monoclinic HfO$_2$ (P2$_1$/c), $\mathrm{N_{O}}$–$\mathrm{Li_{i}}$ pair, charge -1, spin 1/2, on the O site with 4 Hf at a mean 2.20 Å, about C1 symmetry, nucleus: O with 1 Li at 2.03 Å and 4 Hf at 2.14 to 2.30 Å, 3.93 Å from the atom with the most spin by r2SCAN on HSE06 geometries (remark: this charge is never the stable one; in a test radical the isotropic part was over 25% off the all-electron value) -> a$_{iso}$(¹⁷O) -9.70 MHz, axial component of the ¹⁷O hyperfine tensor, (A∥ − A$_{iso}$)/2 -3.79 MHz